DFT results

PBEsol, with HSE06's band energies predicts that Ag2GeS3 (Cmc21) has an acoustic-phonon resistivity share ρac/ρ for electrons (nearest 5%) of 0.00 %, an electron momentum scattering time of 52 fs, a mobility of electrons along the most favourable axis, calculated with full matrix elements of 510 cm2/V·s, a magnitude of the Seebeck coefficient at an electron concentration of 10¹⁸ cm⁻³ in that model of 270 μV/K, a conduction-band density-of-states mass from the HSE06 band structure of 0.21 m_0 and a hole momentum relaxation time of 16 fs.
PBEsol, with HSE06's band energies predicts that the magnesium cadmium sulfide MgCd₂S₃ (#36) has an acoustic-phonon resistivity share ρac/ρ for electrons (nearest 5%) of 5 %, an electron momentum scattering time of 35 fs, a mobility of electrons along the most favourable axis, calculated with full matrix elements of 270 cm2/V·s, a magnitude of the Seebeck coefficient at an electron concentration of 10¹⁸ cm⁻³ in that model of 260 μV/K, a conduction-band density-of-states mass from the HSE06 band structure of 0.22 m_0 and a relative contribution of acoustic modes to the resistivity of holes, to the nearest 5% of 15 %.
PBEsol, with HSE06's band energies gives ZnSnAsP (I212121) an acoustic-phonon resistivity share ρac/ρ for electrons (nearest 5%) of 5 %, an electron momentum scattering time of 480 fs, a mobility of electrons along the most favourable axis, calculated with full matrix elements of 11000 cm2/V·s, a magnitude of the Seebeck coefficient at an electron concentration of 10¹⁸ cm⁻³ in that model of 140 μV/K, a conduction-band density-of-states mass from the HSE06 band structure of 0.08 m_0 and a product of the electron mobility and the 3/2 power of the relative DOS effective mass of 220 cm2/V·s.
PBEsol, with HSE06's band energies predicts that NaAgCl4 (P21/c) has an acoustic-phonon resistivity share ρac/ρ for electrons (nearest 5%) of 5 %, an electron momentum scattering time of 8 fs, a mobility of electrons along the most favourable axis, calculated with full matrix elements of 15 cm2/V·s, a magnitude of the Seebeck coefficient at an electron concentration of 10¹⁸ cm⁻³ in that model of 530 μV/K, a conduction-band density-of-states mass from the HSE06 band structure of 1.57 m_0 and a product of the electron mobility and the 3/2 power of the relative DOS effective mass of 21 cm2/V·s.
PBEsol, with HSE06's band energies predicts that FeSi-type ruthenium monosilicide (#198) has an acoustic-phonon resistivity share ρac/ρ for electrons (nearest 5%) of 30 %, an electron momentum scattering time of 11 fs, a mobility of electrons along the most favourable axis, calculated with full matrix elements of 9 cm2/V·s, a magnitude of the Seebeck coefficient at an electron concentration of 10¹⁸ cm⁻³ in that model of 760 μV/K, a conduction-band density-of-states mass from the HSE06 band structure of 15.29 m_0 and a product of the electron mobility and the 3/2 power of the relative DOS effective mass of 550 cm2/V·s.
PBEsol, with HSE06's band energies gives ZnBeTe2 (P-4m2) an acoustic-phonon resistivity share ρac/ρ for electrons (nearest 5%) of 10 %, an electron momentum scattering time of 56 fs, a mobility of electrons along the most favourable axis, calculated with full matrix elements of 360 cm2/V·s, a magnitude of the Seebeck coefficient at an electron concentration of 10¹⁸ cm⁻³ in that model of 310 μV/K, a conduction-band density-of-states mass from the HSE06 band structure of 0.33 m_0 and a μe ⊥ c (tetragonal, trigonal or hexagonal) of 250 cm2/V·s.
PBEsol, with HSE06's band energies gives the sodium neodymium oxide NaNdO₂ (#141) an acoustic-phonon resistivity share ρac/ρ for electrons (nearest 5%) of 0.00 %, an electron momentum scattering time of 21 fs, a mobility of electrons along the most favourable axis, calculated with full matrix elements of 89 cm2/V·s, a magnitude of the Seebeck coefficient at an electron concentration of 10¹⁸ cm⁻³ in that model of 330 μV/K, a conduction-band density-of-states mass from the HSE06 band structure of 0.41 m_0 and a μe ⊥ c (tetragonal, trigonal or hexagonal) of 89 cm2/V·s.
PBEsol, with HSE06's band energies predicts that the magnesium hafnium nitride MgHfN₂ (#141) has an acoustic-phonon resistivity share ρac/ρ for electrons (nearest 5%) of 5 %, an electron momentum scattering time of 76 fs, a mobility of electrons along the most favourable axis, calculated with full matrix elements of 660 cm2/V·s, a magnitude of the Seebeck coefficient at an electron concentration of 10¹⁸ cm⁻³ in that model of 310 μV/K, a conduction-band density-of-states mass from the HSE06 band structure of 0.36 m_0 and a μe ⊥ c (tetragonal, trigonal or hexagonal) of 660 cm2/V·s.
PBEsol, with HSE06's band energies predicts that MgZn3Te4 (I-42m) has an acoustic-phonon resistivity share ρac/ρ for electrons (nearest 5%) of 5 %, an electron momentum scattering time of 72 fs, a mobility of electrons along the most favourable axis, calculated with full matrix elements of 880 cm2/V·s, a magnitude of the Seebeck coefficient at an electron concentration of 10¹⁸ cm⁻³ in that model of 220 μV/K, a conduction-band density-of-states mass from the HSE06 band structure of 0.14 m_0 and a μe ⊥ c (tetragonal, trigonal or hexagonal) of 880 cm2/V·s.
PBEsol, with HSE06's band energies gives the cadmium beryllium selenide Cd₃BeSe₄ (#215) an acoustic-phonon resistivity share ρac/ρ for electrons (nearest 5%) of 0.00 %, an electron momentum scattering time of 53 fs, a mobility of electrons along the most favourable axis, calculated with full matrix elements of 600 cm2/V·s, a magnitude of the Seebeck coefficient at an electron concentration of 10¹⁸ cm⁻³ in that model of 230 μV/K, a conduction-band density-of-states mass from the HSE06 band structure of 0.15 m_0 and a product of the electron mobility and the 3/2 power of the relative DOS effective mass of 34 cm2/V·s.
PBEsol, with HSE06's band energies predicts that calcite-type indium borate has an acoustic-phonon resistivity share ρac/ρ for electrons (nearest 5%) of 0.00 %, an electron momentum scattering time of 19 fs, a mobility of electrons along the most favourable axis, calculated with full matrix elements of 82 cm2/V·s, a magnitude of the Seebeck coefficient at an electron concentration of 10¹⁸ cm⁻³ in that model of 350 μV/K, a conduction-band density-of-states mass from the HSE06 band structure of 0.46 m_0 and a p-type Seebeck coefficient magnitude predicted by that model for 10¹⁸ carriers/cm³ of 670 μV/K.
PBEsol, with HSE06's band energies predicts that chalcopyrite lithium indium telluride (#122) (carriers: electrons) has an acoustic-phonon resistivity share ρac/ρ for electrons (nearest 5%) of 0.00 % and a conduction-band density-of-states mass from the HSE06 band structure of 0.24 m_0.
PBEsol, with HSE06's band energies gives α-beryllium oxide an acoustic-phonon resistivity share ρac/ρ for electrons (nearest 5%) of 45 %, an electron momentum scattering time of 150 fs, a mobility of electrons along the most favourable axis, calculated with full matrix elements of 460 cm2/V·s, a magnitude of the Seebeck coefficient at an electron concentration of 10¹⁸ cm⁻³ in that model of 390 μV/K, a conduction-band density-of-states mass from the HSE06 band structure of 0.58 m_0 and a μe ⊥ c (tetragonal, trigonal or hexagonal) of 460 cm2/V·s.
PBEsol, with HSE06's band energies gives AgMg2InTe4 (I-42m) an acoustic-phonon resistivity share ρac/ρ for electrons (nearest 5%) of 0.00 %, an electron momentum scattering time of 70 fs, a mobility of electrons along the most favourable axis, calculated with full matrix elements of 780 cm2/V·s, a magnitude of the Seebeck coefficient at an electron concentration of 10¹⁸ cm⁻³ in that model of 240 μV/K, a conduction-band density-of-states mass from the HSE06 band structure of 0.16 m_0 and a μe ⊥ c (tetragonal, trigonal or hexagonal) of 780 cm2/V·s.
PBEsol, with HSE06's band energies gives BaAg2O2 (I41/amd) an acoustic-phonon resistivity share ρac/ρ for electrons (nearest 5%) of 0.00 %, an electron momentum scattering time of 7 fs, a mobility of electrons along the most favourable axis, calculated with full matrix elements of 27 cm2/V·s, a magnitude of the Seebeck coefficient at an electron concentration of 10¹⁸ cm⁻³ in that model of 500 μV/K, a conduction-band density-of-states mass from the HSE06 band structure of 1.31 m_0 and a relative contribution of acoustic modes to the resistivity of holes, to the nearest 5% of 5 %.
PBEsol, with HSE06's band energies gives the mercury zinc sulfide Hg₂ZnS₃ (#36) an acoustic-phonon resistivity share ρac/ρ for electrons (nearest 5%) of 0.00 %, an electron momentum scattering time of 70 fs, a mobility of electrons along the most favourable axis, calculated with full matrix elements of 1000 cm2/V·s, a magnitude of the Seebeck coefficient at an electron concentration of 10¹⁸ cm⁻³ in that model of 200 μV/K, a conduction-band density-of-states mass from the HSE06 band structure of 0.12 m_0 and a product of the electron mobility and the 3/2 power of the relative DOS effective mass of 39 cm2/V·s.